Calculated properties

crystal & symmetry & method & remark & result \\
\hline
Ir$_{3}$Co$_{3}$Cr$_{2}$ & Fmmm & r²SCAN & doubtful & unit cell dimension a 7.221 Å; lattice parameter b 7.492 Å; lattice parameter c 7.556 Å; D$_{calc}$ 13.93 g/cm^3; nearest-neighbor distance averaged over all atoms 2.601 Å \\
Al$_{3}$CuRh$_{4}$ & Pmmm & r²SCAN & - & unit cell dimension a 2.971 Å; lattice parameter b 4.194 Å; lattice parameter c 8.389 Å; D$_{calc}$ 8.834 g/cm^3; nearest-neighbor distance averaged over all atoms 2.542 Å; shortest bond length from Rh to its first coordination sphere 2.531 Å \\